Within rev-vdW-DF2, the band of the O-H stretch of weakly hydrogen-bonded OH bonded to Si (one mode per cell) at the reacting site before the step Ta-O-H* + HfCl4 → Ta-O-HfCl3* + HCl (earlier: TaCl5 binds at O-H and loses Cl as HCl, then H2O replaces the grafted group's Cl with OH, releasing HCl (four times)) on SiO₂(101) (α-cristobalite, 4.9 single silanols/nm²) (simulation cell of 1.6 nm²) (remark: such values missed their lab check in r2SCAN+rVV10) is found to have a harmonic frequency ω of 3531 cm⁻¹.